formula	symmetry	system	theory	remark	result
neutral He atom interacting with a neutral Cu atom in vacuum	-	lowest-lying state found, measured from the free-atom dissociation limit	scalar-relativistic Hartree-Fock	not checked against measurements	interaction energy at a separation of 0.6 Å 70.57 eV; interaction energy at a separation of 0.7 Å 42.39 eV; interaction energy at a separation of 0.8 Å 25.74 eV; interaction energy at a separation of 0.9 Å 15.74 eV; interaction energy at a separation of 1 Å 9.766 eV; interaction energy at a separation of 1.1 Å 6.212 eV
clean Ru(0001) surface	-	C atom (bonded to 2 H, N and C) of intact adsorbed BuNH2, 0.99 nm⁻² coverage	RPBE ΔSCF on r²SCAN+rVV10 geometries	its lab check passed, but had no case like this	E_B(C 1s) (E_F = 0, calibrated to one experimental line) 285.88 eV
α-aluminium oxide	R-3c	Hf dopant on an Al site, net magnetization 0 μB (q = +1), 1 μB (q = 0)	HSE06 hybrid DFT	-	donor level (+/0) above E_v 6.78 eV; donor level (+/0) below E_c 1.34 eV
neutral He atom interacting with a neutral Hf atom in vacuum	-	lowest-energy electronic state found	scalar-relativistic r²SCAN	-	HOMO level at 1.4 Å separation -4.05 eV; HOMO level at 1.5 Å separation -4.00 eV; HOMO level at 1.6 Å separation -3.96 eV; HOMO level at 1.8 Å separation -3.88 eV; HOMO level at 2 Å separation -3.81 eV; HOMO level at 2.2 Å separation -3.75 eV
AsRh2	Fm-3m	r2SCAN lattice parameters and atomic positions	r²SCAN with spin–orbit coupling	-	ρ₀ × λ, isotropic constant electron mean free path 10.4 ×10⁻¹⁶ Ω m²
1,3-dimethylimidazol-2-ylidene adsorbed on α-cristobalite SiO2(101) with 2.4 OSiMe3 and 2.4 OH per nm²	-	non-dissociative adsorption, θ = 0.61 nm⁻²	ωB97M-V//r²SCAN+rVV10	not checked against measurements; distant slab atoms move, so it may depend on the cell's size; one of several forms of this termination	adsorption energy E_ads (negative = exothermic) -1.07 eV
cubic yttrium(III) oxide	-	N dopant on an O site next to a Ge dopant on an Y site, charge +4, C1 symmetry, local vibrational mode: the highest of 4 found about its light atoms	PBEsol at r²SCAN's lattice	its lab check passed, but had no case like this	harmonic wavenumber ν̃ 918 cm^-1
diamond cubic silicon	-	monovacancy, charge -1, spin 1/2, about C2v symmetry, nucleus: Si with 4 Si at 2.36 to 2.40 Å, 2.4 Å from the atom with the most spin, mean of 2 alike	DD-PBE0 on HSE06 geometries	not the lowest state that a search found; the ground state is unsure	spin-up minus spin-down electron count in the atom's Voronoi cell 0.054 electrons